Computed values

an adatom of Sn on free-standing monolayer InSe | hybrid DFT (HSE06) (remark: not checked against measurements) | charge-neutral formation energy, α-Sn reference: 2.21 eV
intralayer interstitial Mn in free-standing monolayer MoTe2 (2H phase) | rev-vdW-DF2 (remark: not checked against measurements) | charge-neutral formation energy, α-Mn reference: 1.14 eV
one Ni adatom on the S-terminated face of free-standing Janus MoSSe monolayer (2H phase) | r2SCAN+rVV10 (remark: not checked against measurements) | formation enthalpy of the neutral defect with respect to fcc Ni: 1.50 eV
monolayer 1T-HfS2 (free-standing) containing CO_S | rev-vdW-DF2 (remark: the same atoms are lower as another defect; not checked against measurements) | formation energy when neutral (from graphite, O2 gas and α-S): 1.25 eV
Ni_W+V_Se defect complex in free-standing 2H-WSe2 single layer | hybrid DFT (HSE06) (remark: a hybrid suits the metal reservoir poorly; not checked against measurements) | formation energy when neutral (from fcc Ni, bcc W and solid Se): 4.94 eV
a vacancy of Pt beside an adatom of H in free-standing monolayer 1T-PtSe2 | hybrid DFT (HSE06) (remark: depends on the cell's size; the same atoms are lower as another defect; a hybrid suits the metal reservoir poorly; not checked against measurements) | formation energy when neutral (from H2 gas and fcc Pt): 3.63 eV
an adatom of Cl on free-standing monolayer GeSe (puckered) | r2SCAN+rVV10 (remark: not checked against measurements) | neutral defect formation energy referenced to Cl2 gas: -0.95 eV
substitutional tantalum on the tungsten sublattice of an unsupported 2H-WS2 monolayer at 4% tensile biaxial strain | hybrid DFT (HSE06) (remark: not checked against measurements) | ΔHf of the neutral defect from bcc Ta and bcc W: -1.16 eV